Calculated properties

DFT (LDA) run on CdHgC2N4 (space group P-3m1, trigonal), 3 + 3 superlattice finished: harmonic average of the effective mass of holes over crystal directions = 1.509 m_0
DFT (r2SCAN) run on Na2Sr2ZnHgBi2 (space group P-4m2, tetragonal), 2 + 2 superlattice finished: harmonic average of the effective mass of holes over crystal directions = 0.244 m_0
DFT (PBEsol) run on ordered Si0.5Ge0.5S2 (space group Pc, monoclinic), 2 + 2 superlattice (remark: doubtful) finished: harmonic average of the effective mass of holes over crystal directions = 0.681 m_0
hybrid DFT (HSE06) run on ordered Ba0.5Ca0.5O2 (space group Cmme, orthorhombic), 2 + 2 superlattice (remark: doubtful: two programs disagree under PBEsol) finished: harmonic average of the effective mass of holes over crystal directions = 2.757 m_0
DFT (r2SCAN) run on NaSrSb (space group F-43m) (remark: doubtful) finished: harmonic average of the effective mass of holes over crystal directions = 3.299 m_0
DFT (r2SCAN) run on RbCs2Cu3P2 (space group R-3m, rhombohedral) finished: harmonic average of the effective mass of holes over crystal directions = 1.080 m_0
DFT (PBEsol) run on Mg2ZnCdSSe3 (space group Cm, monoclinic), 2 + 2 superlattice finished: harmonic average of the effective mass of holes over crystal directions = 0.383 m_0
mTASK run on MgZnC (space group F-43m, cubic), 1 + 1 superlattice finished: harmonic average of the effective mass of holes over crystal directions = 0.209 m_0